PW91 run on rock-salt AgCl [Fm-3m], (001) surface, 16.3 Å film finished: calculated minimum vertical band gap = 2.236 eV; vs experiment: bulk AgCl (Fm-3m): smallest direct gap = 5.15 eV (single crystal, direct transition at zone centre)
r2SCAN+D3(BJ) run on MgZnAsCl [P3m1] finished: calculated minimum vertical band gap = 0.199 eV
PBEsol run on (100) matlockite-type PbFBr surface, 4.1 Å film finished: calculated minimum vertical band gap = 3.485 eV
PBE run on K₂MgH₂F₂ [I4/mmm] finished: calculated minimum vertical band gap = 4.861 eV
PBE+D3(BJ) run on Bi2Sb2Se3Te3 [Pm], sheet, 1 layer finished: calculated minimum vertical band gap = 1.049 eV
r2SCANh run on HfSi₄C₅ [I4̄] finished: calculated minimum vertical band gap = 2.802 eV
HSE06 run on HfTiO4 [Pmn21], (100) surface, 7.8 Å film finished: calculated minimum vertical band gap = 5.553 eV
HSEsol run on (112̄0) ordered YGa₀.₅In₀.₅N₂ surface [R3̄m], 8.4 Å film finished: calculated minimum vertical band gap = 1.674 eV